LaRhSb2 (P4/nmm), (101) surface, 12.0 Å film / rev-vdW-DF2 / calculated electronic band gap: 0.0 eV
B2 CoSc, (110) face, 13.0 Å thin film / PBEsol+DMFT / calculated electronic band gap: 0.0 eV; vs experimental value: bulk CoSc (CsCl type, Pm-3m): band gap = 0 eV (a metal, no gap)
TaZr2Ge2 (P4/mbm, tetragonal) / r2SCAN meta-GGA / calculated electronic band gap: 0.0 eV
BiNaK2 (P6_3/mmc, hexagonal) / DFT (PBEsol) / calculated electronic band gap: 0.0 eV
Rh3CaGe2 (P6/mmm, hexagonal) / optB88-vdW / calculated electronic band gap: 0.0 eV
WCr3B4 (Pc, monoclinic) / BEEF-vdW / calculated electronic band gap: 0.0 eV
MnHfO4 (P2/c, monoclinic), (010) face, 15.4 Å thin film / HISS (remark: not the ground state) / calculated electronic band gap: 3.3 eV
Ta3TiC2Sn2 (P3m1, trigonal) / DFT (PBEsol) / calculated electronic band gap: 0.0 eV
MgLi3O (R-3m, rhombohedral) / HSE06 hybrid DFT / calculated electronic band gap: 0.0 eV
Co4CaAs2 (P4_2/mnm, tetragonal), (001) face, 9.0 Å thin film / HISS / calculated electronic band gap: 0.0 eV
BaN3Cl (P2_1/m, monoclinic), (010) face, 8.9 Å thin film / DFT (PBEsol) / calculated electronic band gap: 4.0 eV
CuAg2Mg (I-4m2, tetragonal), (100) face, 7.9 Å thin film / HSE06 hybrid DFT / calculated electronic band gap: 0.0 eV
Hf4C2SiGe (P-6m2, hexagonal), (11-20) face, 6.5 Å thin film / HSE03 / calculated electronic band gap: 0.0 eV
Mn2Ag2AsS6 (C2/m), (110) surface, 15.2 Å film / PBEsol+DMFT (remark: not the ground state) / calculated electronic band gap: 0.0 eV
Al4PAsSb2 (Cm), (010) surface, 4.1 Å film / r2SCAN meta-GGA / calculated electronic band gap: 2.0 eV
cobalt diselenide (CoSe2), slab model of the (100) surface, ~9 Å thick, outermost Se replaced by Te / HSE06 hybrid DFT / calculated electronic band gap: 0.0 eV
SnO (Pca21) / HLE16 / calculated electronic band gap: 2.5 eV; vs experimental value: SnO (P4/nmm): band gap = 0.7 eV (indirect, approximate)
BiIn5Au6 (R32, rhombohedral) / TM / calculated electronic band gap: 0.0 eV
Ti2HfSe, slab model of the (110) surface, with a thickness of about 10 Å, orientation given in the ordered crystal's own axes / HISS / calculated electronic band gap: 0.0 eV
Zr2PtPdGa2 (P-6m2), (11-20) surface, 11.2 Å film / HSE06 hybrid DFT / calculated electronic band gap: 0.0 eV
HfSn2SiO6 (R3, rhombohedral), nanosheet, 2L / HSEsol / calculated electronic band gap: 3.2 eV
Re2SSe2Te (P-1, triclinic), nanosheet, 2L / HISS / calculated electronic band gap: 1.8 eV
Nb5W4Mo (P4/mmm), (110) surface, 4.5 Å film / HSE06 hybrid DFT / calculated electronic band gap: 0.0 eV
Zn6Se4TeS (C222, orthorhombic) / evGW0@r²SCAN / calculated electronic band gap: 2.7 eV